amorphous SiO$_2$ with 4.1 OH/nm², TiBr4 adsorbed on a full inhibitor layer of (dimethylamino)trimethylsilane (bound by SiMe3(NMe2) + H* → SiC3H9* + C2H7N; 2.8 per nm²), less one molecule per cell,, surface cell area 1.45 nm² | transition-state theory on HSE06-D3(BJ)//r²SCAN+rVV10 (remark: not checked against measurements; one patch of a glass that a learned potential made; the slab has a lower form; with estimated vibrations) | log10 of the rate constant of molecular desorption in s⁻¹ (250 °C): 11.1 | log10 of the rate constant of molecular desorption in s⁻¹ (400 °C): 12.4 | log10 of the rate constant of molecular desorption in s⁻¹ (550 °C): 13.2